PBE0-D3(BJ) on r2SCAN+rVV10 geometries gives the reaction Si-O + HBr → Si-Br + H-O of one molecule with one Si-O bond in MgSiO3 glass (one representative site: d(Si–O) = 1.73 Å, attacked Si neighbors 4 O, leaving O neighbors 2 Si + 1 Mg, ∠Si–O–X = 120°, 132° from this bond) (remark: a learned potential made the glass) a calculated supercell bandgap at the Γ point prior to insertion of the molecule of 6.18 eV.

DFT-r2SCAN predicts that C on O's site next to Sr on Hf's site in HfO2 (Pca21) (charge +1, at a 3-fold site of O, C1 symmetry, local vibrational mode: the highest of 2) (remark: its lab check passed, but had no case like this) has a change in harmonic wavenumber when the defect's carbon-12 atom is replaced by carbon-13 of -26.2 cm⁻¹ and a harmonic isotopic shift on replacing ¹⁶O with ¹⁸O at a site 1.39 Å from the defect's C of -15.9 cm⁻¹.

r2SCAN ΔSCF on r2SCAN+rVV10 geometries gives an F atom (bonded to S, and to Zr of the surface) of intact adsorbed SF6 on bare (-111) surface of monoclinic ZrO2 (adsorbate coverage of 0.75 per nm²) (remark: not checked against measurements) an initial-state contribution to the F 1s core-level shift relative to F bonded to S in gas-phase SF6 of 0.82 eV.

HISS predicts that As_Si–B_C in 4H-SiC (on the quasi-cubic site of C and the quasi-cubic site of Si, net spin 1 μB at charge +1 and 0 μB at charge 0) (remark: such values missed their lab check) has a Franck–Condon energy EFC in final charge state +1, from the ground-state geometry of initial charge state 0 of 0.38 eV, a Huang–Rhys factor on the q = +1 potential energy surface, starting from the q = 0 structure of 5.7, an effective vibrational energy ħΩ of the charge +1 state along the +1/0 configuration coordinate of 59 meV, a Franck–Condon energy EFC in final charge state 0, from the ground-state geometry of initial charge state +1 of 0.49 eV, a Huang–Rhys factor on the q = 0 potential energy surface, starting from the q = +1 structure of 6.5 and an effective vibrational energy ħΩ of the charge 0 state along the +1/0 configuration coordinate of 69 meV.

rev-vdW-DF2//r2SCAN+rVV10 predicts that the reaction Hf(HCOO)4* → Hf vacancy + Hf(HCOO)4(g) at a top Hf atom (originally bonded to 6 F; already out on the surface, 6.3 Å from its lattice site) on fluorinated (-111)-oriented slab of monoclinic HfO2 with 18.3 × 10¹⁴ fluorine atoms per cm² (1.31 nm² cell of a rebuilt version of the surface) (remark: not checked against measurements; the last uptake includes an O atom's return to its site; the surface has many rebuilt forms, and lower ones may exist; the surface is metastable, as it has a lower form) has an etch product desorption energy of 3.46 eV.

HISS gives a vacancy on the Si site with added H near the Si2N2O/Si(001) interface (3.5 Å from interface 1 on the Si side) (remark: one site in one model; shallow levels aren't counted; a broken-symmetry spin state) an equilibrium trap charge state with EF at Ev of Si of 1 e and a q at EF = E_CBM of Si of -1 e.

r2SCAN-D4//ωB97X-D3(BJ) predicts that the gas-phase reaction Ni(tmeda)Cl2 + NH2 → Ni(CH3N(CH2)CH2CH2N(CH3)CH3)Cl2 + NH3 (tmeda: tetramethylethylenediamine) (remark: the same calculation in ωB97M-V missed its lab check on transition metals' reaction enthalpies; spin-contaminated) has a ΔH of reaction at 298 K of -122.4 kJ/mol.

harmonic transition-state theory on r2SCAN+rVV10//rev-vdW-DF2 predicts that IrO3(ads) → IrO2(ads) + O(ads) on the Ir(100) surface (remark: the same calculation in rev-vdW-DF2 missed its lab check on barriers; no saddle, as the path falls straight to the products) has a log₁₀ of the forward rate constant kf (s⁻¹) at 200 °C of 12.3, a log₁₀ of the forward rate constant kf (s⁻¹) at 300 °C of 12.4, a log₁₀ of the forward rate constant kf (s⁻¹) at 400 °C of 12.4 and a log10 of the reverse rate constant in s⁻¹ at 300 °C, per site at unit coverages of 2.4.

transition-state theory on PBEsol with r2SCAN+rVV10's prefactor gives isolated Ni_ad on Ta(110) (biaxial tension, ε = 3%) (remark: not checked against measurements) a hopping rate per path in the easiest direction at 25 °C of 850 s⁻¹, a hopping rate per path in the easiest direction at 100 °C of 62000 s⁻¹, a hopping rate per path in the easiest direction at 250 °C of 8.3e+06 s⁻¹ and a hopping rate per path in the easiest direction at 400 °C of 1.3e+08 s⁻¹.

rev-vdW-DF2 predicts that the reaction Al(CH3)* → Al* + CH3* on Al/Cu-terminated η2-CuAl(001) (axes b < c < a) (remark: this method missed its lab check) has an activation barrier relative to the adsorbed reactant of 0.39 eV.

HSE06 ΔSCF on r2SCAN+rVV10 geometries predicts that an O atom (in Cl2MoO2; bonded to Mo, and to Si of the surface) of reacted MoO2Cl2 (turned into BrCl2MoO2 (with Br from the slab, on Si)) on Br–Si(100)(2×1) with one Si–Br bond per dimer atom (adsorbate coverage of 0.85 per nm²) (remark: its lab check passed, but had no case like this; other products may be lower; less sure, as electrons probably drifted into a level that the hole pulls down) has an O 1s core ionization energy (relative to the vacuum level of the surface with no adsorbate, calibrated using one experimental peak) of 536.38 eV.

DFT-PBEsol gives the band of the antisymmetric Si-O stretch of O bonded to two Si (one mode per cell) at the reacting site before the step O-SiMe3* + AlMe3 → O-AlMe2* + SiMe4 (earlier: SiMe3(NMe2) binds at O-H and loses NMe2 as HNMe2) on hydroxylated (101) face of α-cristobalite SiO2 with 4.9 OH nm⁻² present as single silanols (cell area 1.6 nm²) (remark: not checked against measurements) an out-of-plane IR intensity per cell of 350 km/mol.

ωB97X-D3(BJ) gives the gas-phase SiH2(OCH3)2···BH3 adduct formed prior to ligand exchange to SiH3OCH3 and BH2OCH3 (S = 0) a B-O bond distance (bond that forms during the reaction) of 1.64 angstrom and a Mayer bond order of the new B–O bond made by the reaction of 0.51.

r2SCAN ΔSCF on HSE06 geometries gives an O atom (bonded to 2 Si at 1.60 to 1.61 Å with an angle of 135°; 4.0 Å from the defect's centre; 2.3 Å into the amorphous SiO2 from the SiO2/HfO2 interface nearest the channel's lower face) at an O vacancy (charge 0; 2.5 Å into the amorphous SiO2 from the Si/SiO2 interface at the channel's lower face) in a stack of HfO2/SiO2 bilayer on (001) silicon (remark: atoms' shifts narrowly missed their lab check; one small model of the interface; atoms move off their sites) a ΔEB(O 1s) relative to the average inside the defect-free amorphous SiO2 on the upper channel surface of 0.14 eV.

harmonic transition-state theory on rev-vdW-DF2 gives the reaction Si2Cl6* → SiCl2SiCl3* + Cl* on Si-terminated PtSi(011) (axes b < a < c) precovered with 3.8 CH3 per nm² (surface cell area 1.58 nm²) (remark: this method missed its lab check on clean surfaces' barriers; DFT didn't follow the whole path; may be too fast, as any rise to the separated fragments isn't counted) a log₁₀ of the forward rate constant kf (s⁻¹) at 200 °C of 7.0, a log₁₀ of the forward rate constant kf (s⁻¹) at 300 °C of 7.9, a log₁₀ of the forward rate constant kf (s⁻¹) at 400 °C of 8.5 and a common logarithm of the reaction probability per surface collision from the gas phase at 300 °C, layer blocking not included of -4.3.

DFT-r2SCAN predicts that an O atom (bonded to 3 In; 3.58 Å from the defect) at interstitial H (charge -1; as a hydroxyl; nearest metals In at 2.5 Å, In at 2.6 Å, In at 2.8 Å, In at 2.9 Å and In at 3.3 Å) in In2O3 in the amorphous phase (remark: such values missed their lab check; a learned potential made the glass; it may ionize in a larger cell; metals trap two of the electrons, and in HSE06 such forms are almost never as stable as charge +1) has a nuclear quadrupole coupling constant C_Q of ¹⁷O of 4.75 MHz and a η (EFG) of 0.56.